Calculated properties

Al(CH3)2 adsorbed on Al-terminated RuAl(100) precovered with 1.9 dmbd per nm², 1.61 nm² cell, dmbd: 2,3-dimethylbutadiene by r2SCAN+rVV10//rev-vdW-DF2 (remark: the same calculation in rev-vdW-DF2 missed its lab check on clean surfaces; the program warned about an electronic state; the clean surface's cell may differ in width) -> E_ads − E_ads(clean surface), positive if weaker -0.35 eV
TaCl5 on CH3-covered, Al-terminated Al3Ta(110) (CH3 coverage 7.2 nm⁻²), slab area 1.4 × 10⁻¹⁴ cm² per cell by RPBE//rev-vdW-DF2 (remark: the same calculation in rev-vdW-DF2 missed its lab check on clean surfaces; an adsorbed state may be short-lived; the layer has a lower arrangement that the search missed; it binds differently on the clean surface) -> E_ads − E_ads(clean surface), positive if weaker 1.44 eV
MoH2(EtCp)2 adsorbed on Mo(110) precovered with 9.1 CO per nm², slab area 1.75 × 10⁻¹⁴ cm² per cell by optB88-vdW//rev-vdW-DF2 (remark: the same calculation in rev-vdW-DF2 missed its lab check on clean surfaces; an adsorbate's ring lies on the surface, and has nearly left its metal; an adsorbed state may be short-lived; it may split as it lands) -> E_ads − E_ads(clean surface), positive if weaker 1.66 eV
atomic hydrogen adsorbed on ruthenium (10-15) with hydrogen preadsorbed at 11.8 atoms/nm², slab area 1.69 × 10⁻¹⁴ cm² per cell by r2SCAN+rVV10//rev-vdW-DF2 (remark: the same calculation in rev-vdW-DF2 missed its lab check on clean surfaces; the clean surface's cell may differ in width) -> E_ads − E_ads(clean surface), positive if weaker 0.29 eV
chd adsorbed on Rh(111) precovered with 1.9 acac per nm², 1.57 nm² cell, acac: acetylacetonate, chd: 1,3-cyclohexadiene by rev-vdW-DF2 (remark: this method missed its lab check on clean surfaces; the clean surface's cell may differ in width) -> E_ads − E_ads(clean surface), positive if weaker 0.27 eV
CH3O adsorbed on Ir(211) precovered with 1.6 (EtCp) per nm², 1.82 nm² cell by RPBE//rev-vdW-DF2 (remark: the same calculation in rev-vdW-DF2 missed its lab check on clean surfaces; the clean surface's cell may differ in width) -> E_ads − E_ads(clean surface), positive if weaker 0.16 eV
atomic I adsorbed on Si-terminated CoSi2(111) precovered with 3.4 (EtCp) per nm², slab area 1.49 × 10⁻¹⁴ cm² per cell by r2SCAN+rVV10//rev-vdW-DF2 (remark: the same calculation in rev-vdW-DF2 missed its lab check on clean surfaces; the layer has a lower arrangement that the search missed; the clean surface's cell may differ in width) -> E_ads − E_ads(clean surface), positive if weaker 0.29 eV
SiH3Cl adsorbed on Ni/Si-terminated NiSi(111) precovered with 1.9 acac per nm², 1.54 nm² cell, acac: acetylacetonate by optB88-vdW//rev-vdW-DF2 (remark: the same calculation in rev-vdW-DF2 missed its lab check on clean surfaces; the clean surface's cell may differ in width) -> E_ads − E_ads(clean surface), positive if weaker -0.15 eV
SiHCl3 adsorbed on Si-terminated Mo3Si(110) precovered with 8.9 Si per nm², 1.35 nm² cell by r2SCAN+rVV10//rev-vdW-DF2 (remark: the same calculation in rev-vdW-DF2 missed its lab check on clean surfaces; it binds differently on the clean surface) -> E_ads − E_ads(clean surface), positive if weaker 0.04 eV